r²SCAN predicts that a Zn atom (bonded to 4 O; to 3 O without the defect; 2.19 Å from the defect) at interstitial H (charge -1; as a hydroxyl; nearest metals Zn at 2.2 Å, Zn at 2.3 Å, Ga at 2.4 Å, Ga at 2.5 Å and Zn at 2.6 Å) in Ga-Zn-O in the amorphous phase (Ga:Zn at. ratio 1:1) (remark: not checked against measurements; a learned potential made the glass; metals trap two of the electrons; includes a lasting rearrangement of the glass; without the cell's charged background, about 0.2 eV higher per unit of positive charge; with the core hole its sign may differ) has an initial-state Zn 1s binding-energy shift (relative to its element's mean in the defect-free film) of -0.09 eV and an initial-state Zn 1s binding-energy shift (relative to the same atom without the defect) of -0.71 eV.
r²SCAN gives a Zn atom (bonded to 4 O; 2.56 Å from the defect) at interstitial H (charge -1; as a hydroxyl; nearest metals Ga at 2.3 Å, Zn at 2.3 Å, Zn at 2.6 Å, Zn at 2.7 Å and Zn at 2.8 Å) in amorphous In-Ga-Zn oxide (In:Ga:Zn = 1:3:6) (remark: not checked against measurements; a learned potential made the glass; metals trap two of the electrons, and in HSE06 such forms are almost never as stable as charge +1; without the cell's charged background, about 0.2 eV higher per unit of positive charge; with the core hole its sign may differ) an initial-state Zn 1s binding-energy shift (relative to its element's mean in the defect-free film) of 0.05 eV and an initial-state Zn 1s binding-energy shift (relative to the same atom without the defect) of -0.23 eV.